Simulation summary

Si diffusion away from the bulk at the Al-terminated Al$_{3}$Ti(110) surface, from the preferred subsurface site in the top 2.15 Å to the preferred adsorption site, at 1.4 Si atoms per nm² by BEEF-vdW on rescaled rev-vdW-DF2 geometries (remark: not checked against measurements; metastable, as a structure with a displaced host atom lies over 1 eV lower; the saddle leads to a state with a displaced host atom; not the effective barrier, as the route passes a lower minimum that would trap the atom) => energy of the saddle point relative to the starting site (without zero-point energy) 0.16 eV
hexagonal Pd$_{2}$Si [P-62m], free-standing (0001) nanofilm (thickness 0.19 nm), 1-layer slab, Pd/Si termination on both surfaces, cleavage plane 1.75 Å above the next Pd/Si plane, 300 K, transport along [11-20] by PBEsol on rescaled r2SCAN geometries (remark: not checked against measurements) => ratio to the bulk's conductivity (at the same constant relaxation time) 4.29
bare monoclinic HfO2(001), C atom (in C4H10AlO; bonded to 3 H and Al) of reacted AlMe2(OiPr) (split into C4H10AlO (on Hf and O) and CH3 (on Hf)), coverage 0.95 per nm² by HSE06 ΔSCF on r2SCAN+rVV10 geometries (remark: its lab check passed, but had no case like this; the surface is metastable, as it has a lower form; other products may be lower) => core-level C 1s binding energy (from the vacuum level of the adsorbate-free surface, calibrated to one measured line) 289.05 eV
initially bare 4H-SiC(11-20), after adsorbing 3.7 O per nm², reaction O(g) → O(surface), 1.07 nm² cell by HSE06//r2SCAN+rVV10 (remark: r2SCAN+rVV10 missed its lab check on metals; a lower structure may exist; a rebuilt layer, which a real surface needn't reach) => mean reaction energy (from zero up to this coverage) -6.62 eV
cubic OsSi [Pm-3m], free-standing (110) nanofilm (thickness 0.42 nm), 2-layer slab at 300 K, current in the [001] direction by PBEsol on rescaled r2SCAN geometries (remark: not checked against measurements) => ballistic conductance per width 5.49 G₀/nm, ballistic conductance per cross-sectional area 1.02 ×10¹⁵ S/m², ratio to the bulk's ballistic conductance per area 2.30, ratio to the bulk's conductivity (at the same constant relaxation time) 0.895
a-Hf$_{2}$Si$_{2}$O$_{5}$N$_{2}$, reaction Si-O + H2 → Si-H + H-O of one molecule with one Si-O bond, at one 1.63 Å bond picked for a low product, with the attacked Si bonded to 1 O and 3 N, and the leaving O to 1 Si and 2 Hf at angles of 123° and 126° to the bond by r2SCAN on r2SCAN+rVV10 geometries (remark: not checked against measurements; a learned potential made the glass; the search is unsure in glasses with a metal) => energy of the molecule beside the bond before it reacts (relative to the free gas and the empty glass) -0.10 eV
HF-mediated Si–N bond cleavage in the SiF$_{3}$-NHSiH$_{3}$ cluster model of SiN_x in water, no explicit water beyond the model, etchant concentration 1 mol·L⁻¹, associative mechanism by ωB97M-V/SMD//B3LYP-D4 (remark: this method missed its lab check; no saddle was found, so a constrained structure stands in for it) => Gibbs energy of the second transition state relative to the separated reactants (Si-N breaks, 25 °C) -13.9 kJ/mol
amorphous In-Ga-O with In:Ga = 1:5, Ga atom (bonded to 4 O; 2.36 Å from the defect) at an O vacancy holding two H (charge 0; as two H on metals; the missing O was bonded to 1 In and 2 Ga; nearest metals Ga at 1.6 Å, Ga at 2.1 Å, In at 2.4 Å, Ga at 3.2 Å and Ga at 3.6 Å) by HSE06 on r2SCAN geometries (remark: such values missed their lab check; a learned potential made the glass) => quadrupole coupling C_Q of ⁷¹Ga -18.2 MHz
a-In–Ga–Zn–O with cation ratio In:Ga:Zn = 1:1:4, In atom (with a share of the trapped electrons; neighbours O at 2.11, 2.12 and 2.12 Å; nearest metal In at 2.80 Å; 1.77 Å from the defect) at an O vacancy with one H 3.6 Å away (charge -1; as H on metal; the missing O was bonded to 2 In and 2 Zn; the metals nearest to the vacant site are In at 1.8 Å, In at 2.1 Å, Zn at 2.3 Å, Zn at 2.4 Å and In at 3.5 Å) by DFT-r2SCAN (remark: not checked against measurements; a learned potential made the glass; it may ionize in a larger cell; metals trap two of the electrons, and in HSE06 such forms are almost never as stable as charge +1; without the cell's charged background, about 0.2 eV higher per unit of positive charge; with the core hole its sign may differ) => initial-state In 1s binding-energy shift (relative to its element's mean in the defect-free film) -0.35 eV, initial-state In 1s binding-energy shift (relative to the same atom without the defect) 0.15 eV
a-In–Ga–Zn–O with cation ratio In:Ga:Zn = 1:4:1, Ga atom (neighbours O at 1.92, 1.94, 1.97, 2.00, 2.03 and 2.26 Å; nearest metal Ga at 2.74 Å), quenched sample no. 8, free of defects by HSE06 ΔSCF on r2SCAN geometries (remark: not checked against measurements; a learned potential made the glass) => core-level Ga 2p binding-energy shift (relative to its element's mean in the defect-free film) -0.10 eV
ZrCp(NMe2)3 adsorbed on α-cristobalite SiO2(101) with 4.9 F per nm², coverage 0.61 per nm², reacted: split into ZrC9H17N2F (with F from the surface, unbound) and C2H6N (on Si), 1 Zr-N bond opened by ωB97M-V//r2SCAN+rVV10 (remark: not checked against measurements; other products may be lower) => reactive adsorption energy from the gas (negative if exothermic) -1.51 eV
bare Pt(111) substrate, ordered monolayer of the phosphonic acid C10H6F17O3P (R-PO(OH)2 → RPO3* + H2, R = 1H,1H,2H,2H-perfluorodecyl), grafting density 3.75 molecules/nm², 1 per simulation cell by BEEF-vdW on rev-vdW-DF2 geometries (remark: not checked against measurements) => reaction energy per molecule (from the uncoated surface and the gas, negative if favourable) -0.04 eV, work function of the uncoated surface 5.92 eV
the reaction Ni(Me-amd)2* → Ni(Me-amd)* + Me-amd* on Al-terminated NiAl(100), Me-amd: N,N'-dimethylacetamidinate by RPBE//rev-vdW-DF2 (remark: this method puts whole depositions too far uphill) => reaction energy (each species adsorbed separately) -0.96 eV
dissociation of adsorbed Zr(CH$_{3}$)$_{2}$ into adsorbed Zr(CH$_{3}$) and CH$_{3}$ on Si-terminated ZrSi$_{2}$(021) (lattice parameters c < a < b) by RPBE//rev-vdW-DF2 (remark: this method puts whole depositions too far uphill) => reaction energy (each species adsorbed separately) -0.77 eV
amorphous In-Ga-O with In:Ga = 1:2, Ga atom (bonded to 4 O at 1.82 to 1.87 Å), quenched sample no. 7, free of defects by HSE06 on r2SCAN geometries (remark: such values missed their lab check; a learned potential made the glass) => quadrupole coupling C_Q of ⁷¹Ga 18.0 MHz
amorphous Ga-Zn-O with Ga:Zn = 1:1, H atom (neighbours Zn at 1.58 Å (which has 3 O), Zn at 1.80 Å (5 O); nearest O at 2.59 and 2.81 Å) at interstitial H (charge -1; as H on metal; nearest metals Zn at 1.6 Å, Zn at 1.8 Å, Ga at 3.1 Å, Ga at 3.2 Å and Zn at 3.3 Å) by LAK on r2SCAN geometries (remark: such values missed their lab check, which had only other elements; a learned potential made the glass; usually not the lowest form at this charge) => quadrupole coupling C_Q of ²H 0.075 MHz, field-gradient asymmetry η 0.25